Calculated properties

| Crystal | Space group | Theory | Formation energy [eV atom⁻¹] |
|---|---|---|---|
| Al1 Li1 Se4 Si1 | No. 23 | r²SCAN+rVV10 | -0.90 |